gaseous Ru(EtCp)Me(CO), name: carbonyl(ethylcyclopentadienyl)(methyl)ruthenium by G0W0@ωB97X-D3(BJ)//ωB97X-D3(BJ) (remark: not checked against measurements) -> vertical ionization energy from occupied level 19 (counted from the HOMO, degenerate levels as one) 20.8 eV, vertical ionization energy from occupied level 20 (counted from the HOMO, degenerate levels as one) 22.8 eV, vertical ionization energy from occupied level 21 (counted from the HOMO, degenerate levels as one) 24.9 eV, vertical ionization energy from occupied level 22 (counted from the HOMO, degenerate levels as one) 27.3 eV, vertical ionization energy from occupied level 23 (counted from the HOMO, degenerate levels as one) 33.7 eV